Simulation summary

[WC] AgZr₂, (001)-oriented film, thickness ≈ 12 Å: N(E) within ~0.2 eV of EF = 1.252 states/eV per atom
[DFT (r2SCAN)] Al₃PAs₂ in P3m1, (112̄0)-oriented surface, t_film = 6.0 Å: average nearest-neighbor distance = 2.386 angstrom, distance between the top and bottom atomic planes of the slab = 4.457 angstrom, shortest interatomic distance d_min = 2.316 angstrom
[r²SCAN+D3(BJ)-ATM] antifluorite K₂O, (110)-oriented surface, t_film = 4.5 Å: calculated energy band gap = 1.21 eV
[HSE06@PBE] GaLiAsI in R3m: calculated energy band gap = 1.24 eV
[DFT (PBE)] zinc-blende InP in F4̄3m, (110)-oriented surface, t_film = 16.8 Å: calculated energy band gap = 0.90 eV; vs observed: bulk InP (F-43m): band gap 1.41 eV (direct)
[WC] TiAl, (110) film, about 10 Å thick ({100} on the underlying cubic axes), with Ge for the outermost Al: E_vac − EF = 3.71 eV
[DFT (PBEsol)] ZnMgGe₂O₆ in R3: calculated energy band gap = 2.69 eV
[DFT (PBEsol)] InAg₄ in P6̄m2: length of lattice vector a = 2.987 angstrom, length of lattice vector c = 23.17 angstrom
[DFT (PBEsol)] Al₂In₂N₃As in Cm: calculated energy band gap = 0.00 eV
[DFT (PBEsol)] TiS₃, freestanding sheet: EA = 5.17 eV
[MACE-MPA-0 (machine-learned potential)] Cd₂PbSn₅Se₂Te₆ in Fmmm: E_f = -0.35 eV/atom
[HSE06@PBE] Al₂InP₃ in Imm2, (100)-oriented surface, t_film = 7.9 Å: calculated energy band gap = 2.25 eV
[DFT (PBEsol)] In2SbAs in P-4m2 (remark: doubtful: it includes the strain energy of another functional's geometry): formation energy referenced to the F4̄3m phases of InSb and InAs = 21.27 meV per atom
[DFT (r2SCAN)] Sn₆TeSSe₁₀, freestanding sheet: harmonic mean of the directional hole effective masses = 0.414 m_e, E_mix (reference: Sn₃SSe₅ and Sn₃TeSe₅ sheets of the same type) = 0.120 meV per atom
[PET-OMat-S (machine-learned potential)] GaPSe₄ in I4̄, (100)-oriented surface, t_film = 9.0 Å: γ_surf = 0.25 J/m^2
[PBE0] rock-salt PbSe, neutral vacancy on the Pb sublattice, periodic cell with 32 atoms: maximum local spin moment = 0.091 Bohr magnetons
[revPBE+D3(BJ)] Sn₂ZnMgO₆ in R3, substitutional Al impurity at the Zn site, 1 of 4 replaced (remark: doubtful: it includes the strain energy of another functional's geometry): energy of substitution = -2.37 eV
[DFT (PBEsol)] CaSO₄ in F4̄3m, (110)-oriented surface, t_film = 9.0 Å: E_vac − E_VBM = 6.66 eV
[DFT (PBE)] TiHfO₄ in I4₁md, (110)-oriented surface, t_film = 7.1 Å: E_vac − E_VBM = 7.63 eV
[PW91] GaIn₂PAs₂ in P3m1, (112̄0)-oriented surface, t_film = 8.3 Å: E_vac − E_VBM = 5.07 eV
[DFT (PBEsol)] Gd₂O₃, (0001)-oriented film, thickness ≈ 12 Å: maximum local spin moment = 6.761 Bohr magnetons
[DFT (r2SCAN)] V2MoO8, sheet (remark: doubtful): nearest-neighbor distance averaged over V atoms = 1.562 angstrom
[DFT (PBE)] LiSrTiH6 in F-43m, Cd substituting for Li, 1 in 4: net μ_spin per cell = 5.001 Bohr magnetons, maximum local spin moment = 0.927 Bohr magnetons
[DFT-LDA] LiBC in P6₃/mmc, (112̄0)-oriented surface, t_film = 5.5 Å: E_vac − E_VBM = 4.45 eV